DFT results

compound	method	remark	segregation energy from the same defect in bulk TaN (negative if bound) [eV]
diffusion of the pair of substitutional O and a vacancy on N sites along the (10-13) twin boundary in WC-type TaN	RPBE	not checked against measurements	-3.91